compound, case, functional, remark, 0/-1 CTL referenced to the VBM of amorphous InGaZn4O7 [eV]
N_O near the a-Al2O3/a-InGaZn4O7 interface, "a-InGaZn4O7 side, 2.2 Å from interface 1, site with 4 Zn nearest neighbors", r2SCAN meta-GGA, one site in one model; the glass itself may hold the carrier; the same calculation in HSE06 missed its lab check, 1.02